Computed values

The vacancy-Cl pair (V_Si–Cl_i) in diamond cubic Si (net spin 0 μB at charge +1 and 1 μB at charge 0) was studied in HISS (remark: may be a broken-symmetry spin state; such values missed their lab check), where its relaxation energy (charge +1, from the geometry of charge 0) equals 0.29 eV, its Huang Rhys factor (charge +1, from the geometry of charge 0) equals 13, its effective phonon energy (charge +1, along the +1/0 configuration coordinate) equals 22 meV, its relaxation energy (charge 0, from the geometry of charge +1) equals 0.21 eV, its Huang Rhys factor (charge 0, from the geometry of charge +1) equals 11 and its effective phonon energy (charge 0, along the +1/0 configuration coordinate) equals 19 meV.

Within HISS, the Be-H pair (Be_Si–H_i) in 4H-SiC (on the quasi-cubic site of Si, net spin 1 μB at charge 0 and 0 μB at charge -1, in a metastable form at charge -1) (remark: from an extrapolated curve; such values missed their lab check) is found to have a relaxation energy (charge 0, from the geometry of charge -1) of 0.49 eV and a Huang Rhys factor (charge 0, from the geometry of charge -1) of 8.4.

A vacancy of O in monoclinic HfO2 (P21/c) (on the O site with 4 Hf neighbours at a mean 2.20 Å, net spin 1 μB at charge +1 and 0 μB at charge 0, in a metastable form at charge +1) was studied in HISS (remark: such values missed their lab check), where its relaxation energy (charge +1, from the geometry of charge 0) equals 1.07 eV, its Huang Rhys factor (charge +1, from the geometry of charge 0) equals 32, its effective phonon energy (charge +1, along the +1/0 configuration coordinate) equals 27 meV, its relaxation energy (charge 0, from the geometry of charge +1) equals 1.06 eV, its Huang Rhys factor (charge 0, from the geometry of charge +1) equals 31 and its effective phonon energy (charge 0, along the +1/0 configuration coordinate) equals 28 meV.

A P atom occupying an O lattice site (P_O) in ZnGaInO4 (P2/m, monoclinic) (with its cations ordered, on the O site with 3 In + 1 Zn neighbours at a mean 2.12 Å, net spin 0 μB at charge +7 and 1 μB at charge +6, in a metastable form at charge +6) was studied in DD-r2SCAN (remark: it has rearranged away from the named sites; one charge is never the lowest (negative U); an unsure charge correction; such values missed their lab check), where its relaxation energy (charge +7, from the geometry of charge +6) equals 1.34 eV, its Huang Rhys factor (charge +7, from the geometry of charge +6) equals 64, its effective phonon energy (charge +7, along the +7/+6 configuration coordinate) equals 18 meV, its effective phonon energy (charge +6, along the +7/+6 configuration coordinate) equals 18 meV and its emission width at 0 K (hole capture at charge +6) equals 0.46 eV.